{"compound": "CO on the bare TiN(100) surface", "system": "non-dissociative adsorption, θ = 0.86 nm⁻²", "method": "r2SCAN+rVV10", "remark": "the program warned about an electronic state", "closest bonding distance of adsorbate C to surface Ti [Å]": 2.14, "largest C-O bond length change upon adsorption [Å]": 0.018}